- GeSi5 in Pm, Al substituting for Ge, 1 in 8: HSE06 (remark: doubtful) substitution energy 0.87 eV
- Nb<sub>2</sub>Fe<sub>3</sub>Co in R-3m, #166, palladium-on-cobalt substitution, sublattice concentration 1/4: r2SCAN+rVV10 substitution energy 0.45 eV
- HgZn2O3 in Fdd2, Cd substituting for Zn (site 1 of 3), 1 in 8: r²SCAN substitution energy 0.78 eV
- SnGe<sub>5</sub> in C222<sub>1</sub>, #20, gallium-on-germanium substitution (site 2 of 4), sublattice concentration 1/20: PBEsol+D3(BJ) (remark: doubtful: it includes the strain energy of another functional's geometry) substitution energy 0.10 eV
- tetragonal Pt<sub>3</sub>Al in P4/mbm, #127, ruthenium-on-platinum substitution (site 1 of 3), sublattice concentration 1/24: r2SCAN+rVV10 substitution energy 1.20 eV
- Ta3Nb5P8 in Amm2, Mo substituting for Nb (site 3 of 4), 1 in 10: r2SCAN+SOC substitution energy 0.88 eV
- RbAgHgSe<sub>2</sub> in C2/m, #12, nickel-on-silver substitution, sublattice concentration 1/6: HSE06 (remark: doubtful: it includes the strain energy of another functional's geometry) substitution energy -0.08 eV
- ZrMo<sub>2</sub>O<sub>8</sub> in C2/m, #12, selenium-on-oxygen substitution (site 3 of 3), sublattice concentration 1/48: HSE06 (remark: doubtful: it includes the strain energy of another functional's geometry) substitution energy 1.98 eV
- Rb<sub>3</sub>KNa<sub>2</sub>Bi<sub>2</sub> in P3m1, #156, tin-on-bismuth substitution (site 1 of 2), sublattice concentration 1/8: r2SCAN+rVV10 (remark: doubtful: it includes the strain energy of another functional's geometry) substitution energy 1.55 eV
- SrSnGeO<sub>5</sub> in C2/c, #15, indium-on-germanium substitution, sublattice concentration 1/4: PET-OMat-S (machine-learned potential) substitution energy 2.94 eV
- CaGeO<sub>3</sub> perovskite in Pnma, #62, tin-on-calcium substitution, sublattice concentration 1/8: PET-MAD-S 1.6 (machine-learned potential) substitution energy 5.86 eV
- tetragonal perovskite BaTiO<sub>3</sub>, strontium-on-barium substitution, sublattice concentration 1/8: PBEsol substitution energy -0.10 eV
- La2Rh3Ge in R-3m, In substituting for Ge, 1 in 4: r2SCAN+SOC substitution energy 0.71 eV
- Sr5CaO6 in C2/m, S substituting for O (site 2 of 2), 1 in 24: vdW-DF (remark: doubtful: it includes the strain energy of another functional's geometry) substitution energy 2.65 eV
- TaNb<sub>4</sub>Cu<sub>4</sub>Si<sub>4</sub> in I4/m, #87, silver-on-copper substitution, sublattice concentration 1/8: LDA (remark: doubtful: it includes the strain energy of another functional's geometry) substitution energy 0.93 eV
- Zr<sub>2</sub>GaSb<sub>3</sub> in P-4m2, #115, lead-on-gallium substitution, sublattice concentration 1/4: GAM substitution energy 1.80 eV